First-principles data

θ-aluminium oxide, Va$_{\mathrm{O}}$–Va$_{\mathrm{O}}$ pair, charge +1, spin 1/2, on the O site with 3 Al at a mean 1.83 Å and the O site with 3 Al at a mean 1.79 Å, about C1 symmetry, nucleus: Al with 2 O at 1.78 to 1.81 Å, with the most spin by HSE (remark: this charge is never the stable one; the sign means little, as η is near 1) -> ²⁷Al C$_{Q}$ 16.3 MHz, electric field gradient asymmetry parameter 0.97
wurtzite aluminium nitride, Va$_{\mathrm{N}}$–Li$_{\mathrm{Al}}$ pair, charge -2, spin 1/2, about Cs symmetry, nucleus: Al with 4 N at 1.86 to 1.91 Å, 5.86 Å from the atom with the most spin, mean of 2 alike by PBEsol on HSE06 geometries -> ²⁷Al C$_{Q}$ -3.21 MHz, net spin within the atom's Voronoi cell 0.009 electrons
tetragonal rutile tin(IV) oxide, Al$_{\mathrm{Sn}}$–Al$_{\mathrm{Sn}}$ pair, charge -1, spin 1/2, about Cs symmetry, nucleus: Al with 6 O at 1.87 to 2.16 Å, part of the defect, 2.16 Å from the atom with the most spin by PBEsol on HSE06 geometries -> ²⁷Al C$_{Q}$ -3.33 MHz, net spin within the atom's Voronoi cell -0.006 electrons
4H-carborundum, Cl$_{\mathrm{C}}$–Al$_{\mathrm{Si}}$ pair, 4H polytype, charge -1, spin 1/2, on the hexagonal site of C and the quasi-cubic site of Si, about C1 symmetry, nucleus: Al with 3 C at 1.92 to 1.93 Å and 1 Cl at 2.25 Å, part of the defect, 3.8 Å from the atom with the most spin by r2SCAN on HSE06 geometries -> ²⁷Al C$_{Q}$ 24.4 MHz, net spin within the atom's Voronoi cell 0.000 electrons
ZrSiO4 in I41/amd, Al on Si's site, charge 0, spin 1/2, about Cs symmetry, nucleus: Al with 4 O at 1.70 to 1.82 Å, part of the defect, 1.82 Å from the atom with the most spin by PBEsol on HSE06 geometries (remark: a lower, rearranged state exists; the sign means little, as η is near 1) -> ²⁷Al C$_{Q}$ 11.0 MHz